DFT results

We ran r2SCAN+rVV10 on cubic Y4MgGa12 in Im-3m, no. 229 and found that its elongation of the Wulff shape is 1, its flatness of the equilibrium crystal habit is 1, its average surface energy of the equilibrium crystal shape is 1.097 J/m^2, its ΔEf (5 nm particle) is -0.385 eV atom⁻¹ and its sphericity of the equilibrium crystal shape is 0.96.